1. SrCaO2 (space group P-4m2): HSE06 hybrid DFT (remark: doubtful: it includes the strain energy of another functional's geometry) CaO–SrO mixing energy (F-43m endmembers as reference) 13.76 meV per atom